Computed values

Task: estimate the LDA result for trigonal Al2 Ca2 Se5 (P-3m1, No. 164) (+1.5% biaxial strain in the (0001) plane) (remark: without LO-TO splitting).
Answer: highest phonon wavenumber at q = 0 (without LO–TO splitting) 465 cm-1

Q: What does LDA give for RbMgH2F (P4/mmm)?
A: The minimum optical phonon frequency ω_min at the Γ point (imaginary modes negative) is 169.1 cm-1, the mean high-frequency relative permittivity is 3.200, the n_∞ (orientational average) is 1.789 and the extraordinary minus ordinary refractive index is -0.094.

Task: estimate the HSE06 result for tetragonal Al2 Zn1 Zr1 (P4/mmm, No. 123).
Answer: minimum optical phonon frequency ω_min at the Γ point (imaginary modes negative) 142.7 cm-1

Task: estimate the PET-OMAD-S (machine-learned potential) result for monoclinic Ag1 In1 S3 Zn1 (Cm, No. 8).
Answer: V/N 22.2 Å³/atom

Task: estimate the HISS result for tetragonal Mn1 V2 (I4/mmm, No. 139) (-1.5% biaxial strain in the (110) plane).
Answer: V/N 11.7 Å³/atom

Q: What does TPSS give for MoPdNi2Ge2 (P4mm) (-1% uniaxial strain along [001])?
A: The density of states within about 0.2 eV of the Fermi energy is 0.831 states/eV per atom.

Task: estimate the LDA result for cubic Ba1 Si1 Sr1 (F-43m, No. 216) (remark: without LO-TO splitting).
Answer: highest phonon wavenumber at q = 0 (without LO–TO splitting) 173 cm-1

Q: What does HISS give for NbAg2Cu (P4/mmm) (on the lattice of NbRu2Cu)?
A: The net spin moment is 0.83 μB per atom.